First-principles data

According to HSE06, As-site Ge (Ge_As) (site 3 of 4) in In₃GaP₂As₂ (R3m) (sublattice concentration 1/12) has a computed energy gap between occupied and unoccupied states of 0.000 eV.
According to r²SCAN+SOC, a neutral Ba monovacancy (V_Ba) in BaMg₂Bi₂ (I4/mmm) (simulation box of 45 atoms) has a computed energy gap between occupied and unoccupied states of 0.000 eV.
At the SCAN+rVV10 level, a neutral Sn monovacancy (V_Sn) (site 2 of 2) in HfZrSn₂S₈ (P2/m) (simulation box of 24 atoms) shows a computed energy gap between occupied and unoccupied states of 0.199 eV.
At the HSE06 level, a neutral Sb monovacancy (V_Sb) (next to 1 Al, 2 Ga and 1 In) in InGa₂AlSb₄ (Amm2) (simulation box of 32 atoms) shows a computed energy gap between occupied and unoccupied states of 0.000 eV.
At the HSE12 level, a neutral B monovacancy (V_B) (site 2 of 3) in ScAl₂B₃N₆ (Cm) (simulation box of 36 atoms) shows a computed energy gap between occupied and unoccupied states of 2.679 eV, a total magnetic moment per cell of 1 μB and a highest spin magnetic moment among all atomic sites of 0.439 μB.
According to LDA, B-site Si (Si_B) in GaBNP (Pmc2₁) (sublattice concentration 1/8) has a computed energy gap between occupied and unoccupied states of 0.000 eV.
According to r²SCAN+rVV10, a neutral Sn interstitial in Hf2SnSe5Te (Cm) (27-atom cell) has a computed energy gap between occupied and unoccupied states of 0.000 eV.
At the HSE06 level, In-site Cd (Cd_In) in InAsS (P2₁/m) (sublattice concentration 1/8) shows a computed energy gap between occupied and unoccupied states of 0.000 eV.
At the HSE06 level, a neutral Si vacancy (site 3 of 6) in GeSi3 (P3m1) (32-atom cell) shows a computed energy gap between occupied and unoccupied states of 0.000 eV.
At the r²SCAN0 level, Rh-site Cr (Cr_Rh) in Rb₂K₂RhO₄ (C2/m) (sublattice concentration 1/4) shows a computed energy gap between occupied and unoccupied states of 2.273 eV, a total magnetic moment per cell of 9 μB and a highest spin magnetic moment among all atomic sites of 1.589 μB.
At the HSE03 level, BaTi₂Nb₂O₆ (P4/mmm) shows a computed energy gap between occupied and unoccupied states of 0.029 eV.
According to r²SCAN+D3(BJ), N substituting for Se (site 3 of 3) in Mo4Se7S (R3m) (1 in 14) has a computed energy gap between occupied and unoccupied states of 0.000 eV.
According to SCAN0, CrAuF₆ (R3̄) has a computed energy gap between occupied and unoccupied states of 3.549 eV and a highest spin magnetic moment among all atomic sites of 2.783 μB.
At the HSE06 level, S substituting for Sb in InAl3P2Sb2 (Cmm2) (25% S) shows a computed energy gap between occupied and unoccupied states of 0.000 eV.
At the HSE06 level, La-site Sr (Sr_La) in a sheet of LaTlI (sublattice concentration 1/8) shows a computed energy gap between occupied and unoccupied states of 0.000 eV.
At the r²SCAN+D3(BJ) level, a neutral C vacancy (site 2 of 2) in GeC (P2/m) (32-atom cell) shows a computed energy gap between occupied and unoccupied states of 0.000 eV.
At the HISS+SOC level, Ca-site Sn (Sn_Ca) in calcium metagermanate perovskite (Pnma) (sublattice concentration 1/8) shows a computed energy gap between occupied and unoccupied states of 2.651 eV.
According to SCAN0, Ge-site Nb (Nb_Ge) in GeCu₂O₄ (C2/c) (sublattice concentration 1/4) has a computed energy gap between occupied and unoccupied states of 0.000 eV.
At the r2SCAN level, Mg-site Ru (Ru_Mg) (site 1 of 2) in magnesium orthosilicate (P3̄m1) (sublattice concentration 1/8) shows a computed energy gap between occupied and unoccupied states of 1.712 eV.
At the PBEsol level, a neutral Si monovacancy (V_Si) (next to 4 Sn) in Sn₅Ge₄Si₃ (Pm) (simulation box of 24 atoms) shows a computed energy gap between occupied and unoccupied states of 0.000 eV.
According to vdW-DF-cx, P substituting for Mo in MoO3-II (P21/m) (12.5% P) has a computed energy gap between occupied and unoccupied states of 0.436 eV.
According to PBEsol, S-site P (P_S) (site 2 of 3) in Pb₈S₇Se (Cmmm) (sublattice concentration 1/14) has a computed energy gap between occupied and unoccupied states of 0.000 eV.
At the DD-r²SCANH level, Br-site Se (Se_Br) in KIBr₂ (R3̄m) (sublattice concentration 1/14) shows a computed energy gap between occupied and unoccupied states of 2.810 eV, a total magnetic moment per cell of 1 μB and a highest spin magnetic moment among all atomic sites of 0.463 μB.
According to r2SCAN, Mo substituting for Sn in CaSnO3 (R-3) (1 in 6) (remark: doubtful: the run may have ended in a false, metastable or unconverged electronic or spin state) has a computed energy gap between occupied and unoccupied states of 0.000 eV.
At the HSE06 level, Sn-site Mg (Mg_Sn) (next to 3 Ge and 1 Si) in Si₂GeSn (P3m1) (sublattice concentration 1/12) shows a computed energy gap between occupied and unoccupied states of 0.000 eV.
According to TM, a neutral As monovacancy (V_As) (site 2 of 4) in InGaPAs (R3m) (simulation box of 48 atoms) (remark: doubtful: the moment doesn't fit the electron count, so bands are partly filled on this k-mesh) has a computed energy gap between occupied and unoccupied states of 0.000 eV.
At the HSE06 level, a neutral O interstitial defect (Oᵢ) in tantalum diarsenide (C2/m) (simulation box of 36 atoms) shows a computed energy gap between occupied and unoccupied states of 0.030 eV.
At the r2SCAN level, Ge-site Sb (Sb_Ge) (site 3 of 5) in SnGe₁₁ (P31m) (sublattice concentration 1/66) shows a computed energy gap between occupied and unoccupied states of 0.000 eV.
At the HSE06 level, Bi substituting for Sn (site 2 of 2) in Sn2GeSiO8 (Imm2) (1 in 8) shows a computed energy gap between occupied and unoccupied states of 0.000 eV.
According to sX-LDA, Si-site Al (Al_Si) in CuGaSiO₄ (I2₁2₁2₁) (sublattice concentration 1/4) has a computed energy gap between occupied and unoccupied states of 2.169 eV, a total magnetic moment per cell of 1 μB and a highest spin magnetic moment among all atomic sites of 0.453 μB.
At the B1WC level, Sr substituting for Cd in CdSe (Fm-3m) (1 in 16) (remark: doubtful: the run may have ended in a false, metastable or unconverged electronic or spin state) shows a computed energy gap between occupied and unoccupied states of 0.000 eV.
According to PBEsol, Zn₄S₃Te (R3m) has a computed energy gap between occupied and unoccupied states of 0.188 eV.